First-principles data

When aqueous [Co(C5H7O2)(H2O)4]²⁺ (octahedral, quintet, ligand bound by 2 carbonyl O; ligand, in any protonation state: acetylacetonate) is calculated with B3LYP-D4/C-PCM with 12 explicit outer waters (remark: a ligand is largely a radical, so the oxidation state is only formal), the mean bond length from Co to the ligand's carbonyl O is 2.074 Å, the average cobalt–water bond length is 2.115 Å, the number of solute–H···OH₂ hydrogen bonds to the outer waters is 8 and the number of solute–outer water hydrogen bonds with the solute as acceptor is 3. When aqueous [Co(C5H7O2)(H2O)4]⁺ (octahedral, quartet, ligand bound by 2 carbonyl O; ligand, in any protonation state: acetylacetonate) is calculated with B3LYP-D4/C-PCM with 12 explicit outer waters, the mean bond length from Co to the ligand's carbonyl O is 2.054 Å, the average cobalt–water bond length is 2.160 Å, the number of solute–H···OH₂ hydrogen bonds to the outer waters is 8 and the number of solute–outer water hydrogen bonds with the solute as acceptor is 4.